Simulation summary

When the reaction Si-H + HBr → Si-Br + H2 of one molecule with one Si-H bond in hydrogenated amorphous silicon nitride (SiN:H) with 20% H (modelled as Si44N62H26) (at one 1.47 Å bond picked as typical, with the attacked Si bonded to 1 H and 3 N, and the leaving H to 1 Si) is calculated with r2SCAN+rVV10 (remark: the glass is a bond-switching model; the highest of 2 saddles; rough, as the saddle's unstable mode wasn't resolved), the zero-point energy correction to the transition-state energy relative to the free gas and the empty glass is 0.02 eV.

We ran rev-vdW-DF2//r2SCAN+rVV10 on the reaction B(C2H5)2* → BC2H5* + H* + C2H4(g) (β-hydride elimination; the group's β H atom goes to a surface Si atom that is two bonds from its site) at the two atoms of one dimer (Si-B(C2H5)2 and Si-H) on otherwise clean Si(001)-2×1 (2.36 nm² cell) (remark: not checked against measurements) and found that its overall reaction energy, products separated is 2.25 eV.

We ran RPBE//rev-vdW-DF2 on the reaction CF2O* → CF2* + O* on Co(0001) (remark: the reactant is unbound in this method, so this means little) and found that its ETS − EIS, with the adsorbed reactant as initial state is 0.66 eV.

When the reaction Hf(NMe2)4 → Hf(NMe2)3* + NMe2* (Hf(NMe2)4 = tetrakis(dimethylamido)hafnium) at a full inhibitor layer of isopropanol (bound by iPrOH → C3H7O* + ½ H2; 4.0 per nm²) on clean W(110) surface (10 Pa gas pressure, 1.48 nm² cell) is calculated with transition-state theory on r2SCAN+rVV10 (remark: not checked against measurements; from a constrained structure, not a true saddle; with estimated vibrations), the log10 of the forward prefactor in s⁻¹ at 250 °C, with the adsorbed state as the initial state is 8.2 and the log10 k_fwd (k_fwd in s⁻¹, adsorbed reactant) at 250 °C is -13.9.

We ran LC-ωPBE-D3(BJ)/SMD//B3LYP-D4 with no outer waters on the aqueous equilibrium [Cr(H2O)6]³⁺ + C2H2N3⁻ ⇌ [Cr(C2H3N3)(OH)(H2O)4]²⁺ + H2O (ligand, in any protonation state: 1,2,4-triazole) (remark: the same calculation in ωB97M-V/SMD missed its lab check; the method's mean absolute error on like measurements is 8.8 log units) and found that its common logarithm of the equilibrium binding constant at 25 °C is 23.5.

When a Zn atom (bonded to 4 O; 3.05 Å from the defect) at interstitial H (charge -1; as H on metal; nearest metals In at 1.8 Å, Zn at 2.3 Å, In at 2.8 Å, Zn at 3.0 Å and Zn at 3.1 Å) in amorphous multicomponent oxide with In, Ga and Zn cations in a mole ratio of 4:2:3 is calculated with r2SCAN (remark: such values missed their lab check; a learned potential made the glass; usually not the lowest form at this charge), the ⁶⁷Zn NQCC (C_Q) is 29.6 MHz and the quadrupolar asymmetry parameter ηQ is 0.66.

When the Σ33 (118)[1-10] symmetric tilt grain boundary in fcc Al is calculated with r2SCAN (remark: not checked against measurements), the work of separation, W_sep is 1.61 J/m2.

We ran transition-state theory on rev-vdW-DF2//r2SCAN+rVV10 on MoOCl4 adsorbed on a full inhibitor layer of bis(dimethylamino)dimethylsilane (bound by SiMe2(NMe2)2 + H* → SiC4H12N* + C2H7N; 2.1 per nm²) on amorphous SiO2 with 4.1 OH per nm² (1.45 nm² cell, gas at 10 Pa) (remark: not checked against measurements; one patch of a glass that a learned potential made; the adsorbed precursor is ionized, so this holds only at about one per cell; the slab has a lower form; with estimated vibrations) and found that its lg θeq for molecular adsorption at 400 °C, with no reactions considered is -7.5.

When a lone platinum (Pt) atom on free-standing pristine graphene, lattice stretched 6% in both in-plane directions is calculated with HSE06+rVV10 on r2SCAN+rVV10 geometries (remark: not checked against measurements), the Eb for penetration through the sheet, from the landing site is 4.67 eV.

We ran LAK on r2SCAN geometries on an In atom (bonded to 5 O at 1.99 to 2.40 Å) in amorphous multicomponent oxide with In, Ga and Zn cations in a mole ratio of 4:1:1 (sample 2, generated by quenching, no defect introduced) (remark: such values missed their lab check, which had only other elements; a learned potential made the glass) and found that its QCC C_Q for In-115 is 367 MHz.

We ran a collision-limit estimate on ωB97M-V//PBE0-D3(BJ) with Lindemann falloff on the gas-phase reaction Al(CH3CH(CH2)CH3)Cl2 → AlCl2 + CH3CH(CH2)CH3 (remark: not checked against measurements) and found that its decadic logarithm of the maximum rate coefficient in s⁻¹ at 300 °C in 100 Pa of N2 is -11.8.

When S at the Σ7 (21-30)[0001] symmetric tilt grain boundary in hcp Ru (substituting for Ru, 1.64 solute atoms per nm²) is calculated with LAK + Landauer transport (remark: the same calculation in r2SCAN missed its lab check on pure metals' clean boundaries; may not be converged), the impurity-induced excess boundary resistance (resistance × area) is 0.127 fΩ m², the specific resistance is 0.706 fΩ m², the electron reflection coefficient R (mean) is 50.9 % and the conductance per area from the Landauer formula is 0.7213 ×10¹⁵ S/m².

We ran ωB97M-V//ωB97X-D3(BJ) on the gas-phase dissociation RuMeCl2⁺ → RuCl2 + CH3⁺ (remark: not checked against measurements; a ground state's spin is unsure) and found that its dissociation energy D_0 is 2.36 eV.

We ran scalar-relativistic ωB97M-V on an isolated neutral Ba–Os atom pair (lowest electronic state found, relative to the separated-atom limit) (remark: not checked against measurements) and found that its interaction energy at a separation of 0.4 Å is 8876.1 eV, its interaction energy at a separation of 0.45 Å is 6172.8 eV, its interaction energy at a separation of 0.5 Å is 4447.5 eV, its interaction energy at a separation of 0.6 Å is 2460.4 eV, its interaction energy at a separation of 0.7 Å is 1415.0 eV and its interaction energy at a separation of 0.8 Å is 843.1 eV.

When the transition state in the aqueous cleavage of the Ge-Ge bond of GeH2(GeH3)-GeH3 (a cluster model of germanium) by HF with HCl (3 further explicit waters, etchant at 1 mol/L, its parts already together, direct path with no adduct; at this point: Ge-F forms, Ge-Ge breaks and 2 H transfers) is calculated with ωB97M-V/SMD//B3LYP-D4, the Wiberg bond order between the central Ge and the leaving Ge is 0.43, the q_IAO(central Ge) is 0.51 e, the IAO-derived partial atomic charge on the Ge being displaced is -0.02 e and the Wiberg bond order of the Ge–F bond being formed is 0.33.

When an R-stacked bilayer of trigonal prismatic MoSe2 with the top-layer anions directly above the bottom-layer metal atoms (biaxial strain of +4%, stacking sequence read from the bottom up, capital letters denote anions) is calculated with rev-vdW-DF2 (remark: not checked against measurements), the Δφ (electrostatic potential in vacuum, above minus below) is -68.5 mV, the rigid-layer shear (C) mode frequency is 18.8 cm-1, the interlayer breathing mode frequency in the rigid-layer approximation is 30.8 cm-1, the EVB(K) − E_(VB−1)(K) is 75 meV and the atom-averaged electrostatic potential of the upper layer minus that of the lower layer is -66.7 mV.

We ran PBE0-D3(BJ)//ωB97X-D3(BJ) on gaseous Ni(NMe2) (name: (dimethylamido)nickel) (remark: not checked against measurements; a ground state's spin is unsure) and found that its adiabatic EA is 0.88 eV and its first VDE of the corresponding monoanion is 0.97 eV.

We ran PBE0-D3(BJ)/SMD//B3LYP-D4 on the Si-N bond-breaking reaction in wet etching of silicon nitride by aqueous HF plus H3O⁺ (cluster model Si(NH2)F2-NHSiH3) (3 additional explicit water molecules, 1 M preassociated etchant, alternative associative pathway, not the lowest path found) (remark: this method missed its lab check; ωB97M-V's Si-N barriers are far below those from measured etch rates) and found that its ΔG‡ at 25 °C (maximum rise in G from the reactants or any prior minimum) is 47.6 kJ/mol.

When an isolated neutral Ne–Ru atom pair (lowest-lying state found, unrestricted orbitals) is calculated with scalar-relativistic LDA (remark: unlike r2SCAN's), the net number of unpaired electrons at 0.3 Å is 0.00, the net number of unpaired electrons at 0.35 Å is 0.00 and the net number of unpaired electrons at 1.8 Å is 2.

When the 180° domain boundary on (10-10) in wurtzite ZnSe (zigzag inversion domain boundary of IDB* type, (0001) biaxial strain of +3%) is calculated with HSE06 on r2SCAN+rVV10 geometries (remark: not checked against measurements), the domain wall energy is 93.1 mJ/m² and the barrier to domain-wall propagation by one step, whole wall moving together is 190.7 mJ/m².

We ran harmonic transition-state theory on r2SCAN+rVV10//rev-vdW-DF2 on the formation of SiN(C(CH3)(NCH(CH3)2))(CH(CH3)2) and atomic iodine from SiIN(C(CH3)(NCH(CH3)2))(CH(CH3)2) on Ni-terminated δ-Ni2Si(100) (all species adsorbed, axes b < a < c) (remark: the same calculation in rev-vdW-DF2 missed its lab check on barriers; the barrier may be too low, as DFT didn't follow the whole path) and found that its lg(k_fwd/s⁻¹) at 200 °C is 12.1, its lg(k_fwd/s⁻¹) at 300 °C is 12.1 and its lg(k_fwd/s⁻¹) at 400 °C is 12.2.

When W at the Mo Σ3 (112) symmetric tilt GB with [1-10] tilt axis (bcc) (one impurity atom per 0.73 nm²) is calculated with r2SCAN (remark: not checked against measurements), the surface segregation energy from a substitutional site in bulk Mo, solute left at its as-cleaved site (negative if bound) is 0.35 eV.

We ran ωB97M-V//r2SCAN+rVV10 on the reaction O-[C3H9Si]* + Hf(NMe2)4 → O-Hf(NMe2)3* + [C3H9Si]NMe2 (Hf(NMe2)4 = tetrakis(dimethylamido)hafnium) at a full inhibitor layer of (diethylamino)trimethylsilane (bound by SiMe3(NEt2) + H* → SiC3H9* + C4H11N; 2.5 per nm²), less one molecule per cell, on amorphous HfO2 surface bearing 6.7 OH groups per nm² (1.19 nm² of surface per supercell) (remark: not checked against measurements; an unconfirmed saddle; one patch of a glass that a learned potential made; other bonds change too) and found that its transition-state level, with the zero of energy at the separated reactants is 0.20 eV and its ΔE‡ (from the adsorbed state) is 1.35 eV.

When the gas-phase oxygen transfer Ir(MeCp) + N2O → IrO(MeCp) + N2 is calculated with PW6B95-D3(BJ)//ωB97X-D3(BJ) (remark: the same calculation in ωB97M-V missed its lab check on activation energies; strong spin-orbit coupling is left out), the activation enthalpy at 298 K relative to the separated reactants on the triplet surface is -122.9 kJ/mol.